DFT results

1. regular Si–O bond near the interface between amorphous SiO₂ and amorphous HfO₂ on top of it, 1.3 Å into the amorphous SiO2 from interface 1, total charge 0, reaction: Si-O + H2 → Si-H + H-O: r2SCAN + harmonic transition-state theory (remark: one path at one site in one model; only H's modes are counted; no tunnelling; not checked against measurements) hydrogen-to-deuterium isotope effect on the forward reaction rate at 125 °C 1.0, hydrogen-to-deuterium isotope effect on the forward reaction rate at 400 °C 1.4
2. O vacancy in the vicinity of the a-InGaZnO₄/a-HfO₂ interface, 1.5 Å into the amorphous HfO2 from interface 2, total charge +2, reaction: among the atoms of H in the O vacancy + H on a nearby anion, a step that breaks Hf-O, Hf-O, Hf-O and O-H and forms Hf-O, Hf-O and O-H: r2SCAN + harmonic transition-state theory (remark: one path at one site in one model; a more direct path may be much lower; only H's modes are counted, with one too many at the saddle; no tunnelling; not checked against measurements) hydrogen-to-deuterium isotope effect on the forward reaction rate at 125 °C 2.0, hydrogen-to-deuterium isotope effect on the forward reaction rate at 400 °C 1.5, kinetic isotope effect on the reverse rate constant, k_H/k_D, at 125 °C 1.9, kinetic isotope effect on the reverse rate constant, k_H/k_D, at 400 °C 1.5
3. •Si≡Si3 defect near the HfO₂/Si(001) interface, 0.6 Å into the Si from interface 1, the upper (001) face of Si against HfO2, total charge 0, reaction: Si-H → bare Si + H in a nearby bond: r2SCAN + harmonic transition-state theory (remark: one path at one site in one model; only H's modes are counted; no tunnelling; the same calculation in HSE06 missed its lab check) hydrogen-to-deuterium isotope effect on the forward reaction rate at 125 °C 2.1, hydrogen-to-deuterium isotope effect on the forward reaction rate at 400 °C 1.7
4. a regular O atom near the interface of amorphous HfO2 on amorphous InGaZn4O7, 1.8 Å into the amorphous HfO2 from interface 1, total charge +1, reaction: O-H → H on another O, sought towards the channel's middle: r2SCAN + harmonic transition-state theory (remark: one path at one site in one model; only H's modes are counted, with one too many at the saddle; no tunnelling; not checked against measurements) hydrogen-to-deuterium isotope effect on the forward reaction rate at 125 °C 1.5, hydrogen-to-deuterium isotope effect on the forward reaction rate at 400 °C 1.3, kinetic isotope effect on the reverse rate constant, k_H/k_D, at 125 °C 1.3, kinetic isotope effect on the reverse rate constant, k_H/k_D, at 400 °C 1.2
5. near-interface Si dangling bond (back bonds: 2 Si, 1 O) in SiO₂ on Si(001), 1.2 Å into the Si from interface 1, total charge 0, reaction: Si• + NH3 → Si-NH2 + H: r2SCAN + harmonic transition-state theory (remark: one path at one site in one model; the released atom ends up bonded, not free; an end point may not be fully relaxed; more than one step, with one saddle converged; only H's modes are counted, with one too many at the saddle; no tunnelling; not checked against measurements) hydrogen-to-deuterium isotope effect on the forward reaction rate at 125 °C 1.0, hydrogen-to-deuterium isotope effect on the forward reaction rate at 400 °C 1.0
6. a Ge dangling bond (backed by two Si and one Ge) near the interface of SiO2 on relaxed Si0.5Ge0.5(001), 0.9 Å into the Si0.5Ge0.5 from interface 1, total charge +1, reaction: Ge-H + H in a bond of the channel → bare Ge + H2: r2SCAN + harmonic transition-state theory (remark: one path at one site in one model; only H's modes are counted; no tunnelling; the same calculation in HSE06 missed its lab check) hydrogen-to-deuterium isotope effect on the forward reaction rate at 125 °C 3.1, hydrogen-to-deuterium isotope effect on the forward reaction rate at 400 °C 2.0, kinetic isotope effect on the reverse rate constant, k_H/k_D, at 125 °C 4.1, kinetic isotope effect on the reverse rate constant, k_H/k_D, at 400 °C 2.7
7. a regular Si-O bond near the interface of nitrided SiO2 on 4H-SiC(11-20), 0.7 Å into the amorphous SiO2 from interface 1, total charge 0, reaction: Si-O + H2O → Si-OH + H-O: r2SCAN + harmonic transition-state theory (remark: one path at one site in one model; may include a change elsewhere in the stack; only H's modes are counted; no tunnelling; not checked against measurements) hydrogen-to-deuterium isotope effect on the forward reaction rate at 125 °C 3.9, hydrogen-to-deuterium isotope effect on the forward reaction rate at 400 °C 2.5, kinetic isotope effect on the reverse rate constant, k_H/k_D, at 125 °C 3.4, kinetic isotope effect on the reverse rate constant, k_H/k_D, at 400 °C 2.3
8. oxygen vacancy near the a-Al₂O₃/β-Ga₂O₃(2̄01) interface, 0.7 Å into the amorphous Al2O3 from interface 2, total charge 0, reaction: the O vacancy + H2 → 2 H on its cations: r2SCAN + harmonic transition-state theory (remark: one path at one site in one model; only H's modes are counted; no tunnelling; not checked against measurements) hydrogen-to-deuterium isotope effect on the forward reaction rate at 125 °C 3.7, hydrogen-to-deuterium isotope effect on the forward reaction rate at 400 °C 2.5, kinetic isotope effect on the reverse rate constant, k_H/k_D, at 125 °C 2.5, kinetic isotope effect on the reverse rate constant, k_H/k_D, at 400 °C 1.8
9. a Si dangling bond (backed by two N and one O) near the interface of Si2N2O on Si(001), 3.4 Å into the amorphous Si2N2O from interface 2, total charge 0, reaction: Si-H + H′2 → Si-H′ + HH′: r2SCAN + harmonic transition-state theory (remark: one path at one site in one model; only H's modes are counted; no tunnelling; not checked against measurements) hydrogen-to-deuterium isotope effect on the forward reaction rate at 125 °C 1.6, hydrogen-to-deuterium isotope effect on the forward reaction rate at 400 °C 1.8, kinetic isotope effect on the reverse rate constant, k_H/k_D, at 125 °C 1.6, kinetic isotope effect on the reverse rate constant, k_H/k_D, at 400 °C 1.8
10. regular Hf-O bond near the interface of amorphous HfO2 on monolayer MoS2, 2.1 Å into the amorphous HfO2 from interface 1, total charge 0, reaction: Hf-O + H2 → Hf-H + H-O: r2SCAN+rVV10 + harmonic transition-state theory (remark: one path at one site in one model; only H's modes are counted; no tunnelling; not checked against measurements) hydrogen-to-deuterium isotope effect on the forward reaction rate at 125 °C 2.5, hydrogen-to-deuterium isotope effect on the forward reaction rate at 400 °C 2.1, kinetic isotope effect on the reverse rate constant, k_H/k_D, at 125 °C 2.6, kinetic isotope effect on the reverse rate constant, k_H/k_D, at 400 °C 1.9
11. As DB (AsGaIn back-bonded) near Al₂O₃/In₀.₅Ga₀.₅As(001) with As termination, 1.3 Å into the In0.5Ga0.5As from interface 1, the upper As-terminated (001) face of In0.5Ga0.5As against Al2O3, total charge 0, reaction: As-H → bare As + H in a nearby bond: r2SCAN + harmonic transition-state theory (remark: one path at one site in one model; the bonds that change differ from those named; a higher saddle may be missing; only H's modes are counted, with one too many at the saddle; no tunnelling; not checked against measurements) hydrogen-to-deuterium isotope effect on the forward reaction rate at 125 °C 1.1, hydrogen-to-deuterium isotope effect on the forward reaction rate at 400 °C 1.0, kinetic isotope effect on the reverse rate constant, k_H/k_D, at 125 °C 1.1, kinetic isotope effect on the reverse rate constant, k_H/k_D, at 400 °C 1.0
12. O vacancy near the SiO₂/Si₀.₇₅Ge₀.₂₅(001) interface, with Si₀.₇₅Ge₀.₂₅ strained to Si, 0.9 Å into the Si0.75Ge0.25 from interface 1, total charge 0, reaction: Si-Si + H2 → Si-H + H-Si: r2SCAN + harmonic transition-state theory (remark: one path at one site in one model; the reactants have a lower arrangement; only H's modes are counted; no tunnelling; not checked against measurements) hydrogen-to-deuterium isotope effect on the forward reaction rate at 125 °C 2.2, hydrogen-to-deuterium isotope effect on the forward reaction rate at 400 °C 2.1
13. O vacancy in the vicinity of the a-InGaZnO₄/a-SiO₂ interface, 0.3 Å into the amorphous SiO2 from interface 1, total charge +1, reaction: H in the O vacancy → the vacancy + H on a nearby anion: r2SCAN + harmonic transition-state theory (remark: one path at one site in one model; may include a change elsewhere in the stack; only H's modes are counted; no tunnelling; not checked against measurements) hydrogen-to-deuterium isotope effect on the forward reaction rate at 125 °C 2.1, hydrogen-to-deuterium isotope effect on the forward reaction rate at 400 °C 1.7, kinetic isotope effect on the reverse rate constant, k_H/k_D, at 125 °C 4.3, kinetic isotope effect on the reverse rate constant, k_H/k_D, at 400 °C 2.5
14. a regular B-N bond near the interface of h-BN on monolayer WSe2, 1.9 Å into the h-BN from interface 1, total charge 0, reaction: among the atoms of B-N + H2, a step that breaks H-H and forms B-H and N-H: r2SCAN+rVV10 + harmonic transition-state theory (remark: one path at one site in one model; a more direct path may be much lower; may include a change elsewhere in the stack; only H's modes are counted; no tunnelling; not checked against measurements) hydrogen-to-deuterium isotope effect on the forward reaction rate at 125 °C 1.6, hydrogen-to-deuterium isotope effect on the forward reaction rate at 400 °C 1.8, kinetic isotope effect on the reverse rate constant, k_H/k_D, at 125 °C 3.9, kinetic isotope effect on the reverse rate constant, k_H/k_D, at 400 °C 2.4
15. an N vacancy near the interface of pseudomorphic Al0.25Ga0.75N on GaN(0001), 1.0 Å into the Al0.25Ga0.75N from interface 1, the Ga face, (0001), of GaN against Al0.25Ga0.75N, total charge +2, reaction: H in the N vacancy → the vacancy + H on a nearby anion: r2SCAN + harmonic transition-state theory (remark: one path at one site in one model; only H's modes are counted; no tunnelling; not checked against measurements) hydrogen-to-deuterium isotope effect on the forward reaction rate at 125 °C 1.1, hydrogen-to-deuterium isotope effect on the forward reaction rate at 400 °C 1.3
16. dangling bond on a Ga atom back-bonded to two As and one O, near the interface between Al₂O₃ and GaAs(001) terminated by Ga, 0.8 Å into the GaAs from interface 1, the upper cation-terminated (001) face of GaAs against Al2O3, total charge -1, reaction: Ga-H + H in a bond of the channel → bare Ga + H2: r2SCAN + harmonic transition-state theory (remark: one path at one site in one model; the H2 is bound to the site; an end point may not be fully relaxed; the path dips below its start; only H's modes are counted; no tunnelling; not checked against measurements) hydrogen-to-deuterium isotope effect on the forward reaction rate at 125 °C 0.8, hydrogen-to-deuterium isotope effect on the forward reaction rate at 400 °C 0.9
17. regular O site near the interface between amorphous In₃GaZn₂O₈ and amorphous HfO₂ on top of it, 1.6 Å into the amorphous In3GaZn2O8 from interface 2, total charge +1, reaction: O-H → H on another O, sought towards the channel's middle: r2SCAN + harmonic transition-state theory (remark: one path at one site in one model; the reactants have a lower arrangement; only H's modes are counted, with one too many at the saddle; no tunnelling; not checked against measurements) hydrogen-to-deuterium isotope effect on the forward reaction rate at 125 °C 1.9, hydrogen-to-deuterium isotope effect on the forward reaction rate at 400 °C 1.4
18. a Ga dangling bond (backed by three As) near the interface of HfO2 on GaAs(110), 1.0 Å into the GaAs from interface 1, the upper (110) face of GaAs against HfO2, total charge 0, reaction: Ga• + H2 → Ga-H + H: r2SCAN + harmonic transition-state theory (remark: one path at one site in one model; the H2 is bound to the site; the released atom ends up bonded, not free; only H's modes are counted; no tunnelling; not checked against measurements) hydrogen-to-deuterium isotope effect on the forward reaction rate at 125 °C 3.1, hydrogen-to-deuterium isotope effect on the forward reaction rate at 400 °C 2.2
19. near-interface Si dangling bond (back bonds: 2 Si, 1 O) in a HfO₂/SiO₂/Si(001) stack, 0.5 Å into the Si from interface 4, the lower (001) face of Si against SiO2, total charge 0, reaction: Si-H → bare Si + H in a nearby bond: r2SCAN + harmonic transition-state theory (remark: one path at one site in one model; the bonds that change differ from those named; only H's modes are counted; no tunnelling; the same calculation in HSE06 missed its lab check) hydrogen-to-deuterium isotope effect on the forward reaction rate at 125 °C 1.8, hydrogen-to-deuterium isotope effect on the forward reaction rate at 400 °C 1.6, kinetic isotope effect on the reverse rate constant, k_H/k_D, at 125 °C 1.9, kinetic isotope effect on the reverse rate constant, k_H/k_D, at 400 °C 1.6
20. near-interfacial V_O in Si₀.₇₅Ge₀.₂₅(001)/SiO₂/HfO₂ (Si₀.₇₅Ge₀.₂₅ pseudomorphic to Si), 2.6 Å into the amorphous SiO2 from interface 1, the upper (001) face of Si0.75Ge0.25 against SiO2, total charge 0, reaction: among the atoms of Si-Si + H2, a step that breaks H-H and forms Hf-O, Si-H and Si-H: r2SCAN + harmonic transition-state theory (remark: one path at one site in one model; a more direct path may be much lower; the reactants have a lower arrangement; only H's modes are counted; no tunnelling; not checked against measurements) hydrogen-to-deuterium isotope effect on the forward reaction rate at 125 °C 1.8, hydrogen-to-deuterium isotope effect on the forward reaction rate at 400 °C 1.8
21. a Ge dangling bond (backed by two Ge and one O) near the interface of HfO2 on Ge(001), 0.4 Å into the Ge from interface 2, the lower (001) face of Ge against HfO2, total charge +1, reaction: Ge-H + H in a bond of the channel → bare Ge + H2: r2SCAN + harmonic transition-state theory (remark: one path at one site in one model; an end point may not be fully relaxed; may include a change elsewhere in the stack; more than one step, with one saddle converged; only H's modes are counted, with one too many at the saddle; no tunnelling; not checked against measurements) hydrogen-to-deuterium isotope effect on the forward reaction rate at 125 °C 1.2, hydrogen-to-deuterium isotope effect on the forward reaction rate at 400 °C 1.1
22. •Al≡N3 center near the Si₃N₄ interface with polar Al₀.₂₅Ga₀.₇₅N surfaces, 0.7 Å into the Al0.25Ga0.75N from interface 1, the metal face, (0001), of Al0.25Ga0.75N against Si3N4, total charge 0, reaction: Al• + H2 → Al-H + H: r2SCAN + harmonic transition-state theory (remark: one path at one site in one model; the H2 is bound to the site; the released atom ends up bonded, not free; only H's modes are counted; no tunnelling; not checked against measurements) hydrogen-to-deuterium isotope effect on the forward reaction rate at 125 °C 1.7, hydrogen-to-deuterium isotope effect on the forward reaction rate at 400 °C 1.5, kinetic isotope effect on the reverse rate constant, k_H/k_D, at 125 °C 5.6, kinetic isotope effect on the reverse rate constant, k_H/k_D, at 400 °C 2.8
23. gallium dangling bond back-bonded to three nitrogen atoms near the interface of Al₂O₃ with the (0001) surface of Al₀.₂₅Ga₀.₇₅N, 0.9 Å into the Al0.25Ga0.75N from interface 1, the Ga face, (0001), of Al0.25Ga0.75N against Al2O3, total charge 0, reaction: Ga-H + H2O → Ga-OH + H2: r2SCAN + harmonic transition-state theory (remark: one path at one site in one model; only H's modes are counted; no tunnelling; not checked against measurements) hydrogen-to-deuterium isotope effect on the forward reaction rate at 125 °C 4.5, hydrogen-to-deuterium isotope effect on the forward reaction rate at 400 °C 2.5
24. oxygen vacancy near the GeO₂/Ge(001) interface, 0.6 Å into the amorphous GeO2 from interface 1, total charge 0, reaction: Ge-Ge + HF → Ge-F + H-Ge: r2SCAN + harmonic transition-state theory (remark: one path at one site in one model; the bonds that change differ from those named; may include a change elsewhere in the stack; only H's modes are counted, with one too many at the saddle; no tunnelling; not checked against measurements) hydrogen-to-deuterium isotope effect on the forward reaction rate at 125 °C 1.3, hydrogen-to-deuterium isotope effect on the forward reaction rate at 400 °C 1.2